RhSb₃S₈ (R3̄m); PBEsol+DMFT; largest paramagnetic-state d-shell local moment at long times 0.054 μ_B; largest equal-time local magnetic moment of any d shell 1.202 μ_B; QP mass enhancement 1.008
Heusler TaCo₂Al, Nb dopant on a Co site, 1 in 16; GGA-PBEsol; near-Fermi-level density of states (DOS, window half-width ≈ 0.4 eV) 0.630 states/eV per atom; spin polarization P close to the Fermi level 4.48 %; total spin moment ms of the cell 11.36 μ_B; maximum spin magnetic moment on a single atom 0.931 μ_B
MgCd3Se3Te (P3m1), (11-20) surface, 10.9 Å film; HISS; computed minimum vertical band gap 2.464 eV
ZrV₂SnSe₈ (C2); rMS-RPBEl; total magnetic moment per atom 0.18 μB per atom